compound	symmetry	method	remark	result	measured
ordered Cd0.125Zn0.875Se	F-43m	DFT-r2SCAN	-	dE_g/dT due to thermal expansion at 300 K -0.07 meV/K; zero-point lattice expansion (ZPLE) contribution to the band gap ZPR -15 meV; thermal expansion contribution to the band gap renormalization at 300 K (including zero-point expansion) -27 meV	-
ordered Ga0.75Al0.25N	Pm	DFT-r2SCAN	-	dE_g/dT due to thermal expansion at 300 K -0.09 meV/K; zero-point lattice expansion (ZPLE) contribution to the band gap ZPR -58 meV; thermal expansion contribution to the band gap renormalization at 300 K (including zero-point expansion) -70 meV	-
ZrS3	P21/m	DFT-r2SCAN	-	explicit (electron-phonon) part of the temperature derivative of the energy gap at 300 K -0.27 meV/K; constant-volume zero-point band-gap renormalisation -80 meV; vibrational correction to the static bandgap at 300 K without lattice expansion -126 meV	-
ordered In0.75Ga0.25P	P-43m	DFT-r2SCAN	-	dE_g/dT due to thermal expansion at 300 K -0.08 meV/K; zero-point lattice expansion (ZPLE) contribution to the band gap ZPR -26 meV; thermal expansion contribution to the band gap renormalization at 300 K (including zero-point expansion) -35 meV	-
ordered Sc0.25Al0.75N	Cm	DFT-r2SCAN	-	slope of Eg(T) at T = 300 K -0.75 meV/K; zero-point renormalization of the band gap -501 meV; vibrational correction to the energy gap at 300 K including zero-point motion -620 meV; Eg(300 K) − Eg(0 K) -119 meV; orientationally averaged clamped-ion permittivity 4.80	-
ordered GaSb0.125As0.875	F-43m	DFT-r2SCAN	-	slope of Eg(T) at T = 300 K -0.34 meV/K; zero-point renormalization of the band gap -55 meV; vibrational correction to the energy gap at 300 K including zero-point motion -124 meV; Eg(300 K) − Eg(0 K) -69 meV; orientationally averaged clamped-ion permittivity 12.40	-
CuAu-ordered Ga2SbAs	P-4m2	DFT-r2SCAN	-	slope of Eg(T) at T = 300 K -0.30 meV/K; zero-point renormalization of the band gap -42 meV; vibrational correction to the energy gap at 300 K including zero-point motion -105 meV; Eg(300 K) − Eg(0 K) -63 meV; orientationally averaged clamped-ion permittivity 14.20	-
ZnIr2S4 (zinc iridium sulfide)	Fd-3m	DFT-r2SCAN	-	dE_g/dT due to thermal expansion at 300 K -0.01 meV/K; zero-point lattice expansion (ZPLE) contribution to the band gap ZPR -2 meV; thermal expansion contribution to the band gap renormalization at 300 K (including zero-point expansion) -4 meV	-
MgZnO2	Pmc21	DFT-r2SCAN	-	slope of Eg(T) at T = 300 K -0.54 meV/K; zero-point renormalization of the band gap -399 meV; vibrational correction to the energy gap at 300 K including zero-point motion -487 meV; Eg(300 K) − Eg(0 K) -88 meV; orientationally averaged clamped-ion permittivity 3.40	-
hexagonal perovskite Nb4Ba5O15	-	DFT-r2SCAN	-	explicit (electron-phonon) part of the temperature derivative of the energy gap at 300 K -0.48 meV/K; constant-volume zero-point band-gap renormalisation -522 meV; vibrational correction to the static bandgap at 300 K without lattice expansion -589 meV	-
Y2HfS5 (yttrium hafnium sulfide)	Pnma	DFT-r2SCAN	-	dE_g/dT due to thermal expansion at 300 K 0.10 meV/K; zero-point lattice expansion (ZPLE) contribution to the band gap ZPR 13 meV; thermal expansion contribution to the band gap renormalization at 300 K (including zero-point expansion) 34 meV	-
MgO2 (magnesium oxide)	Pa-3	DFT-r2SCAN	The zero-point shift is larger than 1.5 eV, far beyond any that we have tested, so it's doubtful	slope of Eg(T) at T = 300 K -1.27 meV/K; zero-point renormalization of the band gap -1967 meV; vibrational correction to the energy gap at 300 K including zero-point motion -2110 meV; Eg(300 K) − Eg(0 K) -143 meV; orientationally averaged clamped-ion permittivity 2.80	-
Cu2SiSe3	Cc	DFT-r2SCAN	-	slope of Eg(T) at T = 300 K -0.25 meV/K; zero-point renormalization of the band gap -61 meV; vibrational correction to the energy gap at 300 K including zero-point motion -105 meV; Eg(300 K) − Eg(0 K) -44 meV; orientationally averaged clamped-ion permittivity 10.30	-
CuBe2GaTe4 (copper beryllium gallium telluride)	I-42m	DFT-r2SCAN	-	slope of Eg(T) at T = 300 K -0.22 meV/K; zero-point renormalization of the band gap -39 meV; vibrational correction to the energy gap at 300 K including zero-point motion -85 meV; Eg(300 K) − Eg(0 K) -46 meV; orientationally averaged clamped-ion permittivity 8.70	-
sphalerite ZnTe	-	DFT-r2SCAN	-	slope of Eg(T) at T = 300 K -0.46 meV/K; zero-point renormalization of the band gap -57 meV; vibrational correction to the energy gap at 300 K including zero-point motion -162 meV; Eg(300 K) − Eg(0 K) -105 meV; orientationally averaged clamped-ion permittivity 7.80	electronic permittivity = 7.3 (optical dielectric constant)
SrGa2Se4 (strontium gallium selenide)	Cccm	DFT-r2SCAN	-	dE_g/dT due to thermal expansion at 300 K 0.06 meV/K; zero-point lattice expansion (ZPLE) contribution to the band gap ZPR 4 meV; thermal expansion contribution to the band gap renormalization at 300 K (including zero-point expansion) 18 meV	-
SnMg2SiP4	I-4	DFT-r2SCAN	-	explicit (electron-phonon) part of the temperature derivative of the energy gap at 300 K -0.44 meV/K; constant-volume zero-point band-gap renormalisation -92 meV; vibrational correction to the static bandgap at 300 K without lattice expansion -179 meV	-
InPSe3S	P1	DFT-r2SCAN	-	explicit (electron-phonon) part of the temperature derivative of the energy gap at 300 K -0.76 meV/K; constant-volume zero-point band-gap renormalisation -118 meV; vibrational correction to the static bandgap at 300 K without lattice expansion -288 meV	-
Zn3BeSe4 (zinc beryllium selenide)	P-43m	DFT-r2SCAN	-	explicit (electron-phonon) part of the temperature derivative of the energy gap at 300 K -0.38 meV/K; constant-volume zero-point band-gap renormalisation -77 meV; vibrational correction to the static bandgap at 300 K without lattice expansion -157 meV	-
lithiowodginite (Ta3LiO8)	-	DFT-r2SCAN	-	explicit (electron-phonon) part of the temperature derivative of the energy gap at 300 K -0.60 meV/K; constant-volume zero-point band-gap renormalisation -521 meV; vibrational correction to the static bandgap at 300 K without lattice expansion -617 meV	-
Mg6GeO8	Fm-3m	DFT-r2SCAN	-	slope of Eg(T) at T = 300 K -0.83 meV/K; zero-point renormalization of the band gap -709 meV; vibrational correction to the energy gap at 300 K including zero-point motion -816 meV; Eg(300 K) − Eg(0 K) -107 meV; orientationally averaged clamped-ion permittivity 3.00	-
wurtzite-stannite HgCu2SiS4	-	DFT-r2SCAN	-	explicit (electron-phonon) part of the temperature derivative of the energy gap at 300 K -0.12 meV/K; constant-volume zero-point band-gap renormalisation -61 meV; vibrational correction to the static bandgap at 300 K without lattice expansion -79 meV	-
β-Ga2O3	-	DFT-r2SCAN	-	dE_g/dT due to thermal expansion at 300 K -0.20 meV/K; zero-point lattice expansion (ZPLE) contribution to the band gap ZPR -74 meV; thermal expansion contribution to the band gap renormalization at 300 K (including zero-point expansion) -105 meV	-
monoclinic NbAlO4	-	DFT-r2SCAN	-	dE_g/dT due to thermal expansion at 300 K -0.02 meV/K; zero-point lattice expansion (ZPLE) contribution to the band gap ZPR -10 meV; thermal expansion contribution to the band gap renormalization at 300 K (including zero-point expansion) -13 meV	-
Ga2Cu2TeS3	C2	DFT-r2SCAN	-	explicit (electron-phonon) part of the temperature derivative of the energy gap at 300 K -0.16 meV/K; constant-volume zero-point band-gap renormalisation -46 meV; vibrational correction to the static bandgap at 300 K without lattice expansion -75 meV	-
ZnAs2 (zinc arsenide)	P2_1/c	DFT-r2SCAN	-	dE_g/dT due to thermal expansion at 300 K -0.04 meV/K; zero-point lattice expansion (ZPLE) contribution to the band gap ZPR -6 meV; thermal expansion contribution to the band gap renormalization at 300 K (including zero-point expansion) -14 meV	-
ilmenite-type ZnGeO3	-	DFT-r2SCAN	-	explicit (electron-phonon) part of the temperature derivative of the energy gap at 300 K -0.58 meV/K; constant-volume zero-point band-gap renormalisation -457 meV; vibrational correction to the static bandgap at 300 K without lattice expansion -544 meV	-
CdTe (cadmium telluride)	P6_422	DFT-r2SCAN	-	dE_g/dT due to thermal expansion at 300 K -0.11 meV/K; zero-point lattice expansion (ZPLE) contribution to the band gap ZPR -11 meV; thermal expansion contribution to the band gap renormalization at 300 K (including zero-point expansion) -33 meV	-
Al7BN8	Cm	DFT-r2SCAN	-	dE_g/dT due to thermal expansion at 300 K -0.08 meV/K; zero-point lattice expansion (ZPLE) contribution to the band gap ZPR -46 meV; thermal expansion contribution to the band gap renormalization at 300 K (including zero-point expansion) -56 meV	-
ordered Mg0.5Cd0.5Se	P3m1	DFT-r2SCAN	-	explicit (electron-phonon) part of the temperature derivative of the energy gap at 300 K -0.58 meV/K; constant-volume zero-point band-gap renormalisation -85 meV; vibrational correction to the static bandgap at 300 K without lattice expansion -220 meV	-
HfGeO4	I41/a	DFT-r2SCAN	-	dE_g/dT due to thermal expansion at 300 K -0.09 meV/K; zero-point lattice expansion (ZPLE) contribution to the band gap ZPR -42 meV; thermal expansion contribution to the band gap renormalization at 300 K (including zero-point expansion) -56 meV	-
ordered Hf0.75Zr0.25O2	P1	DFT-r2SCAN	-	explicit (electron-phonon) part of the temperature derivative of the energy gap at 300 K -0.66 meV/K; constant-volume zero-point band-gap renormalisation -510 meV; vibrational correction to the static bandgap at 300 K without lattice expansion -611 meV	-